mBEEF run on lead cadmium telluride Pb6CdTe7 (I4/mmm), neutral lead vacancy defect (VPb) (site 3 of 3), 28-atom simulation cell (remark: doubtful: the moment doesn't fit the electron count, so bands are partly filled on this k-mesh) finished: net spin magnetisation per cell = 1.325 Bohr magnetons, max. atomic spin moment ms = 0.240 Bohr magnetons
r2SCAN+SOC run on tantalum titanium carbide Ta4TiC5 (R-3m), phosphorus substituting for carbon (PC) (site 2 of 3), 1 out of 20 finished: mean density of states in a window of roughly ±0.4 eV centred on EF = 0.288 states/eV per atom
SevenNet-l3i5 (machine-learned potential) run on Ca5MgTe5S (Cm) finished: VRH shear modulus G = 19.48 GPa, Hill Young's modulus EH = 49.51 GPa, largest normal-mode wavenumber at the simulation cell's Brillouin-zone center = 219.2 cm-1, Ca5MgS6–Ca5MgTe6 mixing energy (C2/m endmembers as reference) = 23.56 meV/atom, ν_VRH = 0.270, speed of sound (longitudinal, polycrystalline) = 3.890 km s⁻¹
GGA-PBEsol run on Li2PtH6 (Fm-3m), Fe substituting for Pt, 1 in 8 finished: net spin magnetisation per cell = 2 Bohr magnetons, max. atomic spin moment ms = 1.690 Bohr magnetons
r2SCAN+D3(BJ) run on SbAs3 (Fdd2) finished: average nearest-neighbor distance around As (CN = 6) = 2.894 Å
DFT-LDA run on MoOBr3Cl (P1) (remark: doubtful: it includes the strain energy of another functional's geometry) finished: MoOBr4–MoOCl4 mixing energy (I4 endmembers as reference) = 2.552 meV/atom
GGA-PBEsol run on Ni2SeTe2 (P-1) finished: heat of formation = -0.19 eV per atom
PET-MAD-S 1.6 (machine-learned potential) run on Ba8CaSe3Te6 (P31m) finished: incompressibility = 34 GPa
PBEsol+DMFT run on HfCo4Ag intermetallic (F-43m), copper substituting for silver (CuAg), 1 out of 4 finished: largest paramagnetic-state d-shell local moment at long times = 0.628 Bohr magnetons, largest instantaneous d-electron local moment = 1.544 Bohr magnetons
DFT-LDA run on AlB2-type chromium diboride (11-20) surface, 4.4 Å thin film finished: electron work function = 5.82 eV; vs expt.: CrB2 (P6/mmm): work function 3.36 eV (thermionic constant term, thermionic emission)
GGA-PBEsol run on Ba2Cu2O3 (C2/m) finished: minimum optical phonon frequency ω_min at the Γ point (imaginary modes negative) = 51.64 cm-1
r2SCAN+D3(BJ)-ATM run on KCd2Zn2As3 (R-3m), P substituting for As (4-fold site), 1 in 12 finished: computed largest energy gap near the Fermi level = 0.376 eV, computed HOMO-LUMO gap = 0.376 eV
HSE run on LaO2 (C2/m), (010) surface, 10.2 Å film finished: computed band-gap energy = 3.68 eV
HSE run on calcium silver sulfide CaAg2S2 (P-3m1), (11-20) slab, 4.1 Å thin film finished: computed band-gap energy = 2.17 eV
GGA-PBEsol run on yttrium hafnium nitride YHf5N6 (C2/m), neutral hafnium vacancy defect (VHf) (site 2 of 3), pure-element reservoirs, 36-atom supercell (remark: doubtful) finished: ΔEf = 2.40 eV
GGA-PBEsol run on VWIrRh5 (Amm2) finished: atomic volume = 13.6 Å³/atom
HLE17 run on PtAuBi2 intermetallic (R-3m), (11-20) slab, 8.0 Å thin film finished: electron work function = 4.96 eV
GGA-PBEsol run on PrTeCl (P4/nmm) finished: atomic volume = 26.2 Å³/atom
PET-MAD-S 1.6 (machine-learned potential) run on Cd2Zn2Hg2S3Se3 (Cm) finished: heat of formation = -0.64 eV per atom
HSE run on V5Pt4Ni intermetallic (P4/mmm), (101) slab, 10.5 Å thin film (remark: doubtful: it includes the strain energy of another functional's geometry) finished: surface formation energy = 2.80 J/m²
vdW-DF3-opt2 run on HfCu4Zn intermetallic (F-43m), zirconium substituting for hafnium (ZrHf), 1 out of 4 finished: mean density of states in a window of roughly ±0.4 eV centred on EF = 0.315 states/eV per atom
r2SCAN+SOC run on ordered TaW0.5Mo2.5N4 (P3m1), phosphorus substituting for nitrogen (PN) (site 3 of 8), 12.5% P substitution finished: mean density of states in a window of roughly ±0.4 eV centred on EF = 0.392 states/eV per atom
DFT-LDA run on LaAg2Zn2 intermetallic (I4/mmm), (100) slab, 6.4 Å thin film (remark: doubtful: it includes the strain energy of another functional's geometry) finished: surface formation energy = 1.11 J/m²
r²SCAN run on Cu2InSn intermetallic (Pmmn), (001) slab, 14.2 Å thin film finished: electron work function = 3.98 eV
r2SCAN+rVV10 run on Sc2CoGa intermetallic (P4/mmm), aluminum substituting for cobalt (AlCo), 1 out of 8 (remark: doubtful: it includes the strain energy of another functional's geometry) finished: ΔE_sub = -0.23 eV
HSE run on Sc5PSe4 (100) surface (I4/m), 12.8 Å thin film finished: computed band-gap energy = 0.00 eV
GGA-PBEsol run on LuNi4Cd intermetallic (F-43m), neutral nickel-on-cadmium antisite (NiCd), 24-atom simulation cell finished: mean density of states in a window of roughly ±0.4 eV centred on EF = 1.113 states/eV per atom
r²SCAN run on tungsten aluminum oxide WAlO4 (P21/c), (010) slab, 6.8 Å thin film finished: mean density of states in a window of roughly ±0.2 eV centred on EF = 0.430 states/eV per atom
HSE run on MgZrZn2 intermetallic (Fm-3m) finished: computed band-gap energy = 0.00 eV
GAM run on Ni2PtF8 (C2/m), (001) surface, 8.3 Å film (remark: not the ground state) finished: conduction band minimum below the vacuum level = 6.54 eV
GGA-PBEsol run on Pd4Au5 intermetallic, (100) surface slab, ~8 Å thick ({110} of the parent cubic lattice) finished: electron work function = 5.06 eV
GGA-PBEsol run on SrY4Se5 (C2/m) (remark: without LO-TO splitting) finished: highest Γ-point phonon frequency = 219 cm-1